Calculations on the 12 O atoms (those within 4 Å of the defect) at an O vacancy (charge +2; the missing O was bonded to 2 In and 1 Ga; nearest metals Ga at 2.4 Å, In at 2.6 Å, Ga at 3.2 Å, In at 3.3 Å and Zn at 3.4 Å) in amorphous mixed oxide of indium, gallium and zinc in the atomic proportions 3:1:2 with r2SCAN meta-GGA (remark: not checked against measurements; a learned potential made the glass; without the cell's charged background, about 0.2 eV higher per unit of positive charge) yield a mean initial-state O 1s binding-energy shift (relative to the same atoms without the defect) of 0.21 eV.
Calculations on the gas-phase dissociation MoMeCl2 → MoCl2 + CH3 with ωB97M-V//ωB97X-D3(BJ) (remark: not checked against measurements) yield a bond dissociation energy at 0 K of 2.46 eV.
With DFT (PBEsol), we obtain for a 3-atom Ru cluster on α-cristobalite SiO2(101) with 4.9 Si-CH3 per nm² (lowest form found, unreacted with the surface) (remark: the same calculation in r2SCAN+rVV10 missed its lab check; rests on an intact structure that is metastable against reacting with the surface) a binding energy per atom against isolated adatoms (positive if bound) of 1.76 eV, an energy per atom relative to the bulk metal of 4.43 eV and a binding energy per atom against free atoms (positive if bound) of 3.34 eV.
With RPBE ΔSCF on r²SCAN+rVV10 geometries, we obtain for a surface Ru atom (bonded to 6 Al and 4 Ru, and to 2 C and Ru of the adsorbate; 0.3 Å above the adsorbate-free surface's top heavy atom; one of 2 alike) beside intact adsorbed (2,4-dimethylpentadienyl)(ethylcyclopentadienyl)ruthenium on bare RuAl(110) (coverage 1.00 per nm²) (remark: its lab check passed, but had no case like this; partly dissociated, with a bond stretched by over 18%; its calibration, in a metal, may not carry over) a core-level Ru 3d5/2 binding energy (from the Fermi level, calibrated to one measured line) of 279.23 eV.
With r²SCAN+rVV10, we obtain for 6L-WSe<sub>2</sub> in the AbA-BcB-AbA-BcB-AbA-BcB configuration (sites labeled bottom to top, uppercase for anions and lowercase for cations) a spacing between the facing atomic planes of layers 1 and 2 (from the bottom) of 3.274 Å, a spacing between the facing atomic planes of layers 2 and 3 (from the bottom) of 3.264 Å, a spacing between the facing atomic planes of layers 3 and 4 (from the bottom) of 3.264 Å, a spacing between the facing atomic planes of layers 4 and 5 (from the bottom) of 3.265 Å and a spacing between the facing atomic planes of layers 5 and 6 (from the bottom) of 3.276 Å.
Calculations on a surface Si atom (bonded to 4 Ni and Si, and to O of the adsorbate; 0.2 Å above the adsorbate-free surface's top heavy atom; one of 3 alike) beside intact adsorbed RuO4 on bare NiSi(010), in the setting Pnma, whose b is the shortest axis (coverage 0.89 per nm²) with RPBE ΔSCF on r²SCAN+rVV10 geometries (remark: its lab check passed, but had no case like this; the thin slab distorts; the surface is metastable, as it has a lower form; partly dissociated, with a bond stretched by over 18%; at best metastable, as a reacted form is lower) yield a core-level Si 2p3/2 binding energy (from the Fermi level, calibrated to one measured line) of 99.68 eV and a core-level Si 2p3/2 binding-energy shift (relative to the substrate's own line) of 0.00 eV.
Calculations on CH3CH2NHCH3 adsorbed on Rh(111) with RPBE//rev-vdW-DF2 (remark: the same calculation in rev-vdW-DF2 missed its lab check) yield an adsorption energy (negative if bound) of -0.26 eV and a formation energy (against CH4(g), NH3(g) and H2(g)) of 2.64 eV.
With HSE06 hybrid DFT, we obtain for interstitial Tc in diamond cubic Si [Fd-3m] (in its lowest form at each charge) a relaxation volume (charge 0) of 1.1 Å³, a slope of the formation energy with tensile biaxial strain in the (001) plane (charge 0, minimum over orientations) of -23 meV/%, a slope of the formation energy with tensile biaxial strain in the (001) plane (charge 0, maximum over orientations) of -1 meV/%, a slope of the formation energy with tensile strain under uniaxial stress along [110] (charge 0, minimum over orientations) of -11 meV/% and a slope of the formation energy with tensile strain under uniaxial stress along [110] (charge 0, maximum over orientations) of 0 meV/%.